HSE06 predicts that Al4PAsSb2 [Cm] has an average volume per atom of 25 A^3/atom.

PBEsol predicts that ordered Sc2MnFeSi1.5Ge0.5 [Pm] (-1.5% (010) biaxial strain) has a DOS near EF (about ±0.4 eV) of 0.818 states/eV per atom, a spin polarization ratio near the Fermi energy of -19.54 %, a maximum spin magnetic moment on a single atom of 1.708 μB, a strain energy per atom of 2.013 meV per atom and a half-trace of the in-plane stress tensor (compression negative) of -1.202 GPa.

r2SCAN predicts that TiAl7 [Fm-3m] ((001)-plane biaxial strain: +2%, cell clamped out of plane) has a DOS near EF (about ±0.2 eV) of 0.621 states/eV per atom, a strain energy per atom of 8.677 meV per atom and a half-trace of the in-plane stress tensor (compression negative) of 4.208 GPa.

BEEF-vdW predicts that Mg2In2S3Te2 [P-3m1] has a frequency of the lowest Γ-point optical mode (negative values denote imaginary frequencies) of 20.35 cm^-1.

PBEsol predicts that ordered Ge0.5Sn0.25Si0.25O2 [Pmmm] (-2% strain applied along the [001] axis) has an average volume per atom of 10 A^3/atom.

MACE-MPA-0+D3(BJ) (machine-learned potential) gives ordered OsSbTe0.5S0.5 [P-1] (-2.4% strain applied along the [010] axis) an average volume per atom of 20 A^3/atom.

LDA predicts that FeV2S4 [C2/m] has an average volume per atom of 13 A^3/atom.

PBEsol gives CaPb3Ge2O8 [C2] (+1% strain applied along the [010] axis) an average volume per atom of 15 A^3/atom.